{"formula": "KRb3Cl8F4", "sg": "I4/mmm, No. 139", "xc": "HSE06 hybrid DFT", "heat of formation [eV/atom]": -1.40}
{"formula": "eta-AuSn4", "sg": "Ccce, No. 68", "xc": "HSE06 hybrid DFT", "remark": "doubtful: it includes the strain energy of another functional's geometry", "heat of formation [eV/atom]": 0.00, "experiment": "AuSn4 (η, Aea2): formation enthalpy -38.7 kJ/mol (273 K)"}
{"formula": "Pt7Pd2", "sg": "P-31m, No. 162", "xc": "r²SCAN+rVV10", "heat of formation [eV/atom]": -0.02}
{"formula": "ZrTi3Se8", "sg": "R-3m", "case": "sheet, 1 layer", "xc": "rVV10", "heat of formation [eV/atom]": -1.02}
{"formula": "Pt2CuZn", "sg": "R-3m, No. 166", "xc": "DFT-LDA", "remark": "doubtful: it includes the strain energy of another functional's geometry", "heat of formation [eV/atom]": -0.27}
{"formula": "PdAu2Sn4", "sg": "C2/m, No. 12", "xc": "vdW-DF3-opt1", "remark": "doubtful: it includes the strain energy of another functional's geometry", "heat of formation [eV/atom]": -0.28}
{"formula": "Sr2Ag2PBi", "sg": "P3m1, No. 156", "xc": "GGA-PBEsol", "heat of formation [eV/atom]": -0.64}
{"formula": "C2Sn5Pb", "sg": "Pmm2, No. 25", "xc": "GGA-PBEsol", "heat of formation [eV/atom]": 0.67}
{"formula": "Ca3Sc2HfAs6", "sg": "C2/m, No. 12", "xc": "r2SCAN meta-GGA", "heat of formation [eV/atom]": -1.36}
{"formula": "Cu2HfSSe2", "sg": "C2/m, No. 12", "xc": "PET-MAD-S 1.6+D3(BJ) (machine-learned potential)", "heat of formation [eV/atom]": -0.93}
{"formula": "Mg2La8In", "sg": "C2/m, No. 12", "xc": "HSE06 hybrid DFT", "remark": "doubtful: it includes the strain energy of another functional's geometry", "heat of formation [eV/atom]": -0.18}
{"formula": "Zr6AlCrO2", "sg": "Amm2, No. 38", "xc": "GGA-PBEsol", "heat of formation [eV/atom]": -1.21}
{"formula": "In4GaAs4Sb", "sg": "I-4m2, No. 119", "xc": "DFT-LDA", "remark": "doubtful: it includes the strain energy of another functional's geometry", "heat of formation [eV/atom]": -0.19}
{"formula": "monazite-type CaSeO4", "sg": "P21/c", "xc": "GGA-PBEsol", "heat of formation [eV/atom]": -1.72, "experiment": "CaSeO4 (phase not stated): formation enthalpy -265.25 kcal/mol (298 K)"}
{"formula": "ScZnIn2", "sg": "Cmcm, No. 63", "xc": "r²SCAN+rVV10", "heat of formation [eV/atom]": -0.35}
{"formula": "Mo2CrRuN4", "sg": "P3m1, No. 156", "xc": "SevenNet-0 (machine-learned potential)", "heat of formation [eV/atom]": -0.13}